Ca4RhPt intermetallic in #15 / DFT (r2SCAN) / principal EFG component V_zz at the Pt site: 9.20 ×10²¹ V/m² / asymmetry parameter η of the Pt EFG tensor: 0.60
Pd3Au2In3 intermetallic in #193 / DFT (r2SCAN) / principal EFG component V_zz at the Au site: -14.4 ×10²¹ V/m² / asymmetry parameter η of the Au EFG tensor: 0.00
LaPtCu intermetallic in #194 / DFT (r2SCAN) / lowest plasmon energy ħω_pl: 7.20 eV
a-Sb27S73 / r2SCAN with HSE06's shift / calculated optical band gap E_g from the Tauc plot: 1.931 eV / real part of the refractive index at 1550 nm: 2.532
2H-CuInO2 in #194, Mg on the In site, in the growth regime where the defect forms most readily / r2SCAN with HSE06 band edges (remark: further charges may be stable) / formation energy with the Fermi level at midgap: 0.48 eV
La2O9Si3 in #176 / GW (G0W0@r2SCAN) / calculated VBM–CBM gap: 7.1 eV
silver mercury rhodium fluoride (Ag2HgRhF8) in #10 / DFT (r2SCAN) / spin stiffness D: 217 meV Å² / magnetic exchange stiffness (A_ex): 0.49 pJ/m
Fd-3m Ge(110) on P-4m2 Ga2AsP(112) [zincblende (110)], fit 2 / hybrid DFT (HSE06) (remark: not checked against measurements) / conduction band lineup (film measured from the substrate): -0.29 eV